The (100) surface of Mg2IrSi2 (P4/mbm) (6.2 Å film) was studied in HSE06, where its calculated band gap equals 0.00 eV.